| Formula | Method | Remark | log10(k_f/s⁻¹) at 200 °C | log10(k_f/s⁻¹) at 300 °C | log10(k_f/s⁻¹) at 400 °C | Base-10 logarithm of the per-site reverse rate constant in s⁻¹ at 300 °C and unit coverages |
|---|---|---|---|---|---|---|
| the reaction SiH2I* → SiH2* + I* on Mo(321) | harmonic transition-state theory on r2SCAN+rVV10//rev-vdW-DF2 | the same calculation in rev-vdW-DF2 missed its lab check on barriers; the saddle is mainly another motion than the bond's breaking | 10.7 | 11.0 | 11.2 | -9.0 |
| CH3C(CH)CHC(CH3)CH2O* dissociation to CH3C(C)CHC(CH3)CH2O* + H* at the (10-11) surface of ruthenium | harmonic transition-state theory on r2SCAN+rVV10//rev-vdW-DF2 | the same calculation in rev-vdW-DF2 missed its lab check on barriers | 9.8 | 10.4 | 10.8 | 4.7 |
| CCO* dissociation to C2* + O* at the (111) surface of rhodium | harmonic transition-state theory on RPBE//rev-vdW-DF2 | - | -20.1 | -14.5 | -10.6 | -2.2 |